When NiAgAl [Cmcm] is calculated with DFT-PBEsol, the min. optical phonon freq. at Γ (imag. as negative) is 82.07 1/cm.